{"formula": "WMoO6", "sg": "I4/mmm", "case": "-0.75% biaxial strain in the (100) plane", "xc": "DFT-LDA", "remark": "doubtful: the gap is so narrow that the bands may be crossed or inverted", "calculated band gap [eV]": 0.06}
{"formula": "rhombohedral Zn2SnSiO6", "sg": "R3, rhombohedral", "xc": "GW (G₀W₀@PBEsol)", "calculated band gap [eV]": 4.17}
{"formula": "triclinic Ge5SSe2Te2", "sg": "P1, triclinic", "case": "ordering with Cm symmetry, 40% of pairs unlike", "xc": "r2SCAN meta-GGA", "atomic volume [Å³ per atom]": 25.3}
{"formula": "Ba4TlCdSn2", "sg": "R-3m", "xc": "r2SCAN meta-GGA", "density of states N(E) averaged over approximately EF ± 0.2 eV [states/eV per atom]": 0.692}